When the MoSi2/CdZnTe2(001) contact is calculated with r2SCAN meta-GGA, the energy per unit interface area is 1.92 J/m^2.
We ran r2SCAN meta-GGA on the Gd3Si5/GaAs(001) contact and found that its energy per unit interface area is -0.200 J/m^2.
When the ReSi/Si(110) contact is calculated with r2SCAN meta-GGA, the energy per unit interface area is 1.27 J/m^2.
We ran r2SCAN meta-GGA on the LaSi2/GaSb(001) contact and found that its energy per unit interface area is -0.908 J/m^2.
When the W/CdZnTe2(110) contact is calculated with r2SCAN meta-GGA, the energy per unit interface area is 2.09 J/m^2.
We ran r2SCAN meta-GGA on the Sr5Si3/Si(001) contact and found that its energy per unit interface area is 0.216 J/m^2.
We ran r2SCAN meta-GGA on the W/ZnSe(001) contact and found that its energy per unit interface area is 2.15 J/m^2.
We ran r2SCAN meta-GGA on TiN on GaSb(001) and found that its energy per unit interface area is 1.36 J/m^2.
When Gd on ZnTe(110) is calculated with r2SCAN meta-GGA, the energy per unit interface area is -2.41 J/m^2.
When TiN on Ga2AsP(110) is calculated with r2SCAN meta-GGA, the energy per unit interface area is 1.87 J/m^2.
When the Au/GaAs(110) contact is calculated with r2SCAN meta-GGA, the energy per unit interface area is 0.662 J/m^2.
We ran r2SCAN meta-GGA on the Lu/CdSe(10-10) contact and found that its energy per unit interface area is -2.72 J/m^2.